DFT results

B2 Br5 Cl1 (space group Pm, monoclinic) (2 GPa) was studied in PET-MAD-S 1.6+D3(BJ) (machine-learned potential), where its volume equals 25 Å3/atom.

Ge2 Ir1 Rh1 Sr1 (space group I-4m2, tetragonal) (+1.5% equibiaxial strain in (110)) was studied in r²SCAN, where its out-of-plane strain normal to (110) equals -0.647 %.

Pb2CdS3 (space group Amm2) was studied in GGA-PBEsol, where its volume equals 24 Å3/atom.

Gd2C (digadolinium carbide) (space group R-3m, rhombohedral) (-1% strain applied along the [0001] axis) was studied in PBEsol+SOC, where its calculated band gap Eg equals 0.0 eV.

Within GW (G0W0@r2SCAN), Ge1 S1 Se1 Sn1 (space group Pm, monoclinic) (sheared by +1.5% between the [100] and [001] axes) is found to have a calculated band gap Eg of 0.7 eV.

Rh4CoSi2 (space group R-3m) was studied in LDA+SOC, where its D(E) averaged from about 0.2 eV below to about 0.2 eV above EF equals 1.045 states/eV per atom, its maximum local spin moment equals 1.567 μB and its largest orbital moment magnitude on any atom equals 0.175 μB.

Bi1 O5 Tl2 (space group C2/c, monoclinic) was studied in r²SCAN, where its unit cell dimension a equals 11.54 Å, its unit cell dimension b equals 5.796 Å, its c-axis length equals 7.805 Å, its ρ_calc equals 9.487 g cm⁻³, its average nearest-neighbor distance equals 2.191 Å and its lattice parameter β (conventional cell) equals 110.6 degrees.

In1 O1 S2 Y1 (space group P4/nmm, tetragonal) was studied in HSE, where its calculated band gap Eg equals 2.3 eV.

Within HSE, Ca2 O4 Ta1 (space group I4/mmm, tetragonal) is found to have a volume of 13 Å3/atom.

Hg1 In2 Pt3 (space group P4/mmm, tetragonal) was studied in GGA-PBEsol, where its D(E) averaged from about 0.2 eV below to about 0.2 eV above EF equals 0.461 states/eV per atom.

Sn2Te3 (space group P1) was studied in HSE, where its calculated band gap Eg equals 0.7 eV.

Within revTPSS, Al2 La1 Li3 (space group P6/mmm, hexagonal) (+0.5% strain applied along the [11-20] axis) is found to have a calculated band gap Eg of 0.0 eV.